1. Ti2SnSe6 (#148): MS-PBEl electronic DOS in a window of about ±0.4 eV centered on the Fermi energy 0.257 states/eV per atom
2. Sb3GaS4Te2 (#8): PET-OMAD-S+D3(BJ) (machine-learned potential) (remark: doubtful: this method may have relaxed the cell to another structure than the given one) B0 52 GPa
3. Ba2ScAgO4 (P4/mmm): mBJ calculated direct gap Eg,dir 3.368 eV
4. Al3NbTi2 (#65): DFT (PBEsol) E_f -0.39 eV per atom